Computed values

## fluorinated bixbyite Y₂O₃(111), F areal density 3.1 × 10¹⁴ cm⁻², ligand transfer F* + Si(CH3)4 → CH3* + SiF(CH3)3, which hands CH3 to a top Y atom (originally bonded to 3 O and 3 F), 1.94 nm² cell
rev-vdW-DF2//r²SCAN+rVV10 results
remark: r2SCAN+rVV10 missed its lab check on barriers
activation energy Ea, referenced to the adsorbed state: 2.88 eV
energy of the transition state relative to the isolated reactants: 2.50 eV
reverse barrier from the adsorbed products: 2.01 eV
effective barrier including desorption, defined as the largest rise from any state to a later state: 2.88 eV

## Si on the Ru site at the coincidence interface between RuAl(110) and Ta-terminated TaN(0001) in the WC structure, one solute atom per 1.51 nm², matched at 6:10 surface cells, rotated by 24.7°, TaN strained by 1.6% and -0.5%
DFT-PBEsol results
remark: the same calculation in r2SCAN missed its lab check; an idealized interface, with no sites tried inside the TaN; a lower, rearranged form isn't counted; the conductor would break within itself first
Rice-Wang change in cleavage work per impurity atom (negative when embrittling), impurity left on the RuAl side of the cleaved interface: -1.29 eV

## a-Al₂O₃ (7.2 OH/nm²), surface O atom (bonded to Al, and to C of the adsorbate; accepting an H bond from O; 0.7 Å below the adsorbate-free surface's top heavy atom) beside reacted MeCHO (bonded to the surface, from which H2O came loose), coverage 0.90 per nm²
r²SCAN ΔSCF on r²SCAN+rVV10 geometries results
remark: one small patch, and a learned potential made the glass; the surface is metastable, as it has a lower form; other products may be lower
O 1s XPS binding energy referred to the vacuum level of the surface before adsorption and calibrated to a single measured peak: 536.41 eV
O 1s core-level shift with respect to the substrate line: 0.38 eV
initial-state contribution to the substrate-referenced oxygen 1s binding-energy shift: -0.03 eV
relaxation contribution to the O 1s chemical shift with respect to the substrate peak: 0.41 eV

## surface decomposition of CH₃Cl* to CH₃* + Cl* on the Si termination of tetragonal-phase MoSi₂(112)
harmonic transition-state theory on rev-vdW-DF2 results
remark: this method missed its lab check on barriers
200 °C forward rate constant, log10(k/s⁻¹): 5.6
300 °C forward rate constant, log10(k/s⁻¹): 6.7
400 °C forward rate constant, log10(k/s⁻¹): 7.5
log10 of the reverse rate constant in s⁻¹ at 300 °C, per site at unit coverages: -13.1
reactive sticking coefficient at 300 °C (log10): -4.8

## gas-phase dissociative ionization e⁻ + Cu(nacnac)(NH3) → Cu(nacnac) + NH3⁺ + 2 e⁻, nacnac: N,N'-dimethyl-2,4-pentanediiminato
PBE0-D3(BJ)//ωB97X-D3(BJ) results
remark: not checked against measurements
0 K thermochemical threshold energy: 10.75 eV

## amorphous phase of InGaZnO₄ (270 K/ps quench), O atom (bonded to 2 In and 2 Zn; 3.94 Å from the defect) at interstitial H (charge -1; as H on metal; nearest metals In at 1.9 Å, In at 1.9 Å, Zn at 2.9 Å, Ga at 3.1 Å and Zn at 3.7 Å)
LAK on r²SCAN geometries results
remark: such values missed their lab check; a learned potential made the glass; usually not the lowest form at this charge
C_Q (e²qQ/h) of ¹⁷O: -2.48 MHz

## 4H-SiC(0001) with an overlayer of Al₂O₃, Al atom (bonded to 4 O at 1.80 to 2.14 Å and 1 C at 2.06 Å; 1.1 Å into the amorphous Al2O3 from the interface at the C face (000-1) of 4H-SiC) in a stack
DFT-HSE06 results
remark: one small model of the interface
ground-state IAO charge of Al: 1.18 e

## a single S adatom on Cu(111)
RPBE results
remark: not checked against measurements
E_ads (vs. isolated atom, negative = bound): -3.938 eV

## (101̄0) surface of β-Si₃N₄ covered by 4.5 NH₂ and 4.5 NH per nm², reaction NH2* + HCOOH → O2CH* + NH3 (surface group's replacement), 1.32 nm² cell
ωB97M-V//r²SCAN+rVV10 results
remark: not checked against measurements; a barrierless path may exist
Ea (relative to the adsorbed state): 0.92 eV
apparent activation energy (TS relative to the separated reactants): 0.11 eV
reverse barrier from the adsorbed products: 1.06 eV

## gaseous TiClBr2⁻, triplet, anion of: dibromochlorotitanium
ωB97X-D3(BJ) results
titanium–chlorine distance: 2.324 Å
titanium–bromine distance (centre to ligand): 2.497 Å
∠Br–Ti–Br: 112 °
Br–Ti–Cl valence angle: 124 °

## unimolecular decomposition of the isolated, weakly bound SiCl(OH)₃⁻ complex to Si(OH)₃⁻ and atomic Cl
ωB97M-V//ωB97X-D3(BJ) results
remark: not checked against measurements; the ion is at best metastable
dissociation energy at 0 K: 3.39 eV

## a shorted capacitor of tetragonal (P4mm) BaTiO3 (001) between RuO2-ended SrRuO3(001) electrodes, 17 cation planes thick, ending in BaO, cubic perovskite SrRuO3 strained to fit the film, abrupt single-domain model, with La in place of all the outermost cations at its top interface, polarized away from the top interface, reached by spontaneous reversal from the opposite polarity
RPBE on r²SCAN+rVV10 geometries results
remark: not checked against measurements; sensitive to spin; a band edge is near the Fermi level in r2SCAN+rVV10, so carriers may spill into the film
electric field across the film thickness (negative when opposing the polarisation): -0.8 MV/cm

## GaAs, Sn(Ga) center, charge +1, no free-carrier scattering, 1e20 defects/cm³
r²SCAN + T-matrix and Boltzmann transport results
remark: this method missed its lab check on dopants that give free carriers; the defect's scattering is probably a little low
lattice thermal conductivity κL at 300 K for a boundary mean free path of 20 nm: 6.47 W/(m·K)
lattice thermal conductivity κL at 300 K for a boundary mean free path of 100 nm: 13.9 W/(m·K)
lattice thermal conductivity κL at 300 K for a boundary mean free path of 1000 nm: 25.2 W/(m·K)

## Al(dmap)(CH3)2 adsorbed on Al-terminated θ-CuAl2(001), dmap: 1-dimethylamino-2-propoxide
detailed balance with unit sticking on rev-vdW-DF2 results
remark: this method missed its lab check on binding energies
lg(k_des/s⁻¹) at T = 200 °C: 1.8
lg(k_des/s⁻¹) at T = 300 °C: 4.7
lg(k_des/s⁻¹) at T = 400 °C: 6.7

## monoclinic HfO2 (space group P21/c), Te on O's site, on the O site with 4 Hf neighbours at a mean 2.20 Å, net spin 0 μB at charge +6 and 1 μB at charge +5
HISS results
remark: it has rearranged away from the named sites; one charge is never the lowest (negative U); an unsure charge correction; such values missed their lab check
E_rel (q = +6, from the q = +5 geometry): 1.98 eV
E_rel (q = +5, from the q = +6 geometry): 2.49 eV

## amorphous indium-gallium oxide (1:5 In:Ga), Ga atom (neighbours O at 1.90, 1.92, 1.97 and 2.01 Å; nearest metal Ga at 2.90 Å; 1.92 Å from the defect) with the most spin in its sphere at an O vacancy (charge +1; the missing O was bonded to 3 Ga; nearest metals Ga at 1.7 Å, Ga at 1.9 Å, Ga at 2.2 Å, Ga at 3.4 Å and Ga at 3.5 Å)
HSE06 on r²SCAN geometries results
remark: a learned potential made the glass; this form is never the stable one in HSE06
integrated s spin density within the atom's PAW sphere: 0.068 electrons
α minus β p-electron population in the atom's PAW sphere: 0.080 electrons
nd↑ − nd↓ in the atom's PAW sphere: 0.014 electrons